Nb4Ni4Si7 in I4/mmm was studied in r2SCAN, where its total magnetic moment per atom equals 0.0 Bohr magnetons per atom.
1T-rhodium ditelluride in P-3m1 was studied in Eliashberg theory (on r2SCAN's linear response, with PBEsol's spin-orbit correction), where its Sommerfeld coefficient γ (r2SCAN, SOC-corrected where applicable) equals 7.04 mJ/(mol K²), its superconducting transition temperature from anisotropic Eliashberg theory in r2SCAN, including any correction for spin-orbit coupling equals 3.0 K, its electron-phonon coupling parameter λel-ph equals 0.74, its r2SCAN superconducting transition temperature from isotropic Eliashberg theory including any spin-orbit correction equals 2.9 K, its superconducting gap variation across the Fermi surface (r2SCAN, SOC-corrected where applicable) equals 38 % and its clean-limit λL (r2SCAN, SOC-corrected where applicable) equals 56 nm.
Within r2SCAN, NbSr2O4 in I4/mmm is found to have a V/N of 15 Å3/atom.
Mg2Cu3SbO6 in R-3c was studied in derived from AMSET without the carriers' screening of phonons (r2SCAN's bands fitted to HSE06's, with spin-orbit coupling), and from the phonons' Boltzmann equation (r2SCAN), where its peak n-type ZT at 900 K with the lattice thermal conductivity scaled from 300 K equals 0.090.